Computed values

binary-encounter-Bethe (BEB) theory on Hartree-Fock orbitals with an ωB97M-V threshold predicts that gaseous CF2 (name: difluorocarbene) has a total electron-impact ionization cross section at the peak of 3.48 Å².
ωB97M(2)//PBE0-D3(BJ) predicts that the gas-phase reaction MoO2(NMe2)2 → MoO2H(NMe2) + MeN=CH2 (remark: not checked against measurements) has a reaction enthalpy change, ΔH_rxn (298 K) of 168.3 kJ/mol.
DD-PBE0 on HSE06 geometries gives a La substitutional on Hf in monoclinic hafnium oxide (charge 0, spin 1/2, about C1 symmetry, nucleus: Hf with 7 O at 2.02 to 2.29 Å, 3.89 Å from the atom with the most spin) (remark: the isotropic part lacks core polarization) an isotropic hyperfine coupling constant of ¹⁷⁷Hf of 3.49 MHz and a ¹⁷⁷Hf anisotropic hyperfine parameter b (A∥ = a + 2b) of 3.20 MHz.
r²SCAN molecular dynamics gives one impact of a neutral 25 eV H atom on bare Cu(111) (incident along the normal, aimed at a point 0.1 Å from the highest Cu atom, on a line that passes 0.10 Å from Cu at the top and 1.36 Å from Cu 2.1 Å below the top, slab at 0 K) (remark: the pseudopotentials make the closest collision's repulsion too high; one trajectory, not a mean; leaves out the loss to the electrons, which may be larger) a maximum depth d_max of H below the topmost host atom (negative above it) of -0.66 Å, a minimum projectile–Cu distance along the trajectory of 0.68 Å and a maximum recoil energy of any Cu target atom of 1.52 eV.
DFT (LDA) predicts that Sr-Sn codoped zincblende AlN with 4.17% and 4.17% of the cations replaced, respectively (stress-free, one quasi-random Al44Sr2Sn2N48 cell) (remark: not checked against measurements) has a ΔE relative to wurtzite of 58.5 meV per formula unit.
r²SCAN-D4/SMD//B3LYP-D4 gives the aqueous cleavage of the Si-Si bond of SiH(NH2)2-SiH3 (a cluster model of silicon-rich nitride) by OH⁻ (3 further explicit waters, etchant at 1 mol/L, associative path) (remark: this method missed its lab check) a Gibbs free energy barrier at 25 °C (largest rise from the reactants or any preceding minimum) of 39.0 kJ/mol and a log10 of the Eyring rate constant per bond (s⁻¹) at 25 °C and 1 M etchant of 6.0.
DFT-r2SCAN gives Cl substituting for Si at the Σ9 (221)[1-10] symmetric tilt grain boundary in fluorite CoSi2 (0.79 solute atoms per nm²) a nearest-neighbor Cl-Co distance (shortest) of 2.16 Å, a nearest-neighbor Cl-Si distance (shortest) of 2.32 Å, a net Bader charge of the Cl solute atom of -0.68 e and an expansion normal to the boundary relative to the clean boundary of 0.03 Å.
LAK on r²SCAN geometries gives an In atom (with a share of the trapped electrons; neighbours O at 2.11, 2.14, 2.16 and 2.16 Å; nearest metal In at 2.80 Å; 5.32 Å from the defect) at interstitial H (charge -1; as a hydroxyl; nearest metals Ga at 2.4 Å, Ga at 2.6 Å, Zn at 2.6 Å, In at 2.7 Å and In at 2.8 Å) in a-In–Ga–Zn–O with cation ratio In:Ga:Zn = 5:1:3 (remark: such values missed their lab check, which had only other elements; a learned potential made the glass; it may ionize in a larger cell; metals trap two of the electrons, and in HSE06 such forms are almost never as stable as charge +1; includes a lasting rearrangement of the glass) a ¹¹⁵In quadrupole coupling C_Q (eQV_zz/h) of 217 MHz and a quadrupole asymmetry parameter η of 0.20.